1. interstitial C at the coincidence interface of B20 CoSi(001) with TiN(001), 1 solute per 0.77 nm², 4:9 surface unit cell match, twist angle 0°, TiN strain -2.4% and -2.4%: RPBE (remark: not checked against measurements; an idealized interface, with no sites tried inside the TiN; the interface was relaxed in a higher electronic state) segregation energy of the most favorable segregation site, with respect to an interstitial site in bulk CoSi (negative for binding) -2.75 eV